{"compound": "bare β-Ga2O3(010)", "system": "surface O atom (bonded to 3 Ga; level with the adsorbate-free surface's top heavy atom) beside reacted HCl (split into Cl (on Ga) and H (on O)), coverage 0.73 per nm²", "method": "r²SCAN on r²SCAN+rVV10 geometries", "remark": "the surface is metastable, as it has a lower form; other products may be lower", "Bader charge of O (ground state) [e]": -1.25, "Bader charge of O (with the core hole, counting its charge) [e]": -0.76}
{"compound": "clean Ta(110)", "system": "ordered monolayer of the thiol C12H23F3S (R-SH → RS* + ½ H2, R = 12,12,12-trifluorododecyl)", "method": "BEEF-vdW on rev-vdW-DF2 geometries", "remark": "this kind of calculation missed its lab check", "packing density with the lowest energy per molecule (out of 3.26, 3.72 and 4.35) [molecules/nm²]": 3.26}
{"compound": "F-doped rutile GeO₂ (P42/mnm) with 1.04% of the O sites substituted (7.5×10²⁰ cm⁻³)", "system": "periodic neutral impurities, r2SCAN lattice of the undoped host", "method": "DFT (r2SCAN)", "remark": "the same calculation in HSE06 missed its lab check", "change from spin-orbit coupling in the optical effective mass (undoped host with as many electrons in rigid bands) [%]": 0.0}
{"compound": "amorphous In-Ga-Zn oxide (In:Ga:Zn = 1:3:2)", "system": "H atom (neighbours In at 1.73 Å (which has 5 O), In at 2.03 Å (5 O), Ga at 2.16 Å (5 O); nearest O at 2.41 and 2.46 Å) at an O vacancy with one H 4.2 Å away (charge 0; as H on metal; the missing O was bonded to 2 In and 1 Ga; the metals nearest to the vacant site are Ga at 1.9 Å, Zn at 1.9 Å, Zn at 2.3 Å, In at 3.1 Å and Ga at 3.8 Å)", "method": "LAK on r²SCAN geometries", "remark": "not checked against measurements; a learned potential made the glass; this form is never the stable one in HSE06", "isotropic ¹H hyperfine coupling [MHz]": 5.8, "principal ¹H hyperfine value (smallest in size) [MHz]": 5.0, "principal ¹H hyperfine value (middle in size) [MHz]": 5.1, "principal ¹H hyperfine value (largest in size) [MHz]": 7.3}